Simulation summary

We ran r²SCAN on Sc6Tl2B in P-3m1 and found that its modulus of elasticity in shear is 43 GPa and its Young's modulus is 106 GPa.
When niobium cobalt boride (NbCoB₂) in No. 62 (NSP calculation) is calculated with r²SCAN, the modulus of elasticity in shear is 185 GPa and the Young's modulus is 460 GPa.
When LaOsBH in No. 129 is calculated with r²SCAN, the modulus of elasticity in shear is 47 GPa and the Young's modulus is 121 GPa.
When Nb₂BS in No. 194 is calculated with PBE, the modulus of elasticity in shear is 118 GPa and the Young's modulus is 292 GPa.
We ran r²SCAN on europium lead tin oxide (Eu₆PbSnO₂) in No. 225 and found that its modulus of elasticity in shear is 39.7 GPa and its Young's modulus is 96 GPa.
When Zr₂SiOS₂ in No. 129 is calculated with PBE, the modulus of elasticity in shear is 88.6 GPa and the Young's modulus is 220 GPa.
When the Lu-Re-Os compound Lu₂ReOs₃ in No. 194 (NSP calculation) is calculated with r²SCAN, the modulus of elasticity in shear is 51 GPa and the Young's modulus is 143 GPa.
When LaNiZn in Pnma is calculated with PBE, the modulus of elasticity in shear is 16.3 GPa and the Young's modulus is 45 GPa.
We ran r²SCAN on Li₂ClF in No. 123 and found that its modulus of elasticity in shear is 30 GPa and its Young's modulus is 75 GPa.
We ran r²SCAN on the Hf-Mo-Sn compound HfMoSn₄ in No. 125 and found that its modulus of elasticity in shear is 55 GPa and its Young's modulus is 141 GPa.
We ran r²SCAN on the Rh-Pt-Bi compound RhPtBi₄ in No. 12 (NSP calculation) and found that its modulus of elasticity in shear is 14 GPa and its Young's modulus is 37 GPa.
We ran r²SCAN on lithium metaaluminate (LiAlO₂) in No. 227 and found that its modulus of elasticity in shear is 131.8 GPa and its Young's modulus is 314 GPa.
We ran r²SCAN on titanium cobalt palladium antimonide (Ti₃Co₂PdSb₃) in No. 44 and found that its modulus of elasticity in shear is 65 GPa and its Young's modulus is 170 GPa.
When Ce₄AuN₄Br₃ in No. 99 is calculated with r²SCAN, the modulus of elasticity in shear is 29 GPa and the Young's modulus is 71 GPa.
We ran r2SCAN+rVV10 on copper(II) telluride (CuTe) in No. 136 and found that its modulus of elasticity in shear is 31 GPa and its Young's modulus is 80 GPa.
We ran r2SCAN+U on beryllium aluminum molybdenum oxide (Be₄Al₅Mo₃O₁₆) in No. 6 and found that its modulus of elasticity in shear is 127.6 GPa and its Young's modulus is 321 GPa.